Computed values

## Sr2Pd4Zn3Ge (space group P-4m2)
r2SCAN results
abs(C_Q) for Ge: 9.26 MHz
highest zero-field quadrupole resonance frequency of the Ge nuclei: 1.54 MHz